{"compound": "V4MoPt5", "space_group": "P4/mmm", "method": "M06-SX", "density of states N(E) averaged over approximately EF ± 0.4 eV [states/eV per atom]": 0.346}